DFT results

a free-standing (110) film of 6 cation layers cut from tetragonal (P42/nmc) Hf0.5Zr0.5O2, indexed on a 3.6 × 3.6 × 5.2 Å cell, Hf and Zr in alternate planes, with 2 × (O replaced by NH) on each face per 26 Å² cell
functional: r²SCAN+rVV10
remark: not checked against measurements; it may have no barrier to the lower form; only metastable
mean bond length of N bound to 4 cations (at the surface): 2.16 Å
mean Bader charge of N bound to 4 cations (at the surface): -1.67 e
mean bond length of NH2 bound to 2 cations (at the surface): 2.38 Å
mean Bader charge of NH2 bound to 2 cations (at the surface): -0.67 e
mean bond length of O bound to 2 cations (at the surface): 2.04 Å
mean Bader charge of O bound to 2 cations (at the surface): -1.30 e

free-standing (100) slab of nonpolar orthorhombic (Pbcn) HfO<sub>2</sub> with 6 cation layers, indexed on a 4.9 × 5.7 × 5.2 Å cell, with 1 × (O replaced by NH) on each face per 30 Å² cell
functional: r²SCAN+rVV10
remark: not checked against measurements
mean bond length of N bound to 4 cations (at the surface): 2.17 Å
mean Bader charge of N bound to 4 cations (at the surface): -1.74 e
mean bond length of O bound to 2 cations (at the surface): 1.99 Å
mean Bader charge of O bound to 2 cations (at the surface): -1.24 e
mean bond length of O bound to 3 cations (at the surface): 2.12 Å
mean Bader charge of O bound to 3 cations (at the surface): -1.35 e

cubic AlN (110) slab model (rock salt, Fm-3m, 7 cation layers, no substrate), bare
functional: r²SCAN+rVV10
remark: not checked against measurements
mean bond length of N bound to 4 cations (at the surface): 1.97 Å
mean Bader charge of N bound to 4 cations (at the surface): -2.27 e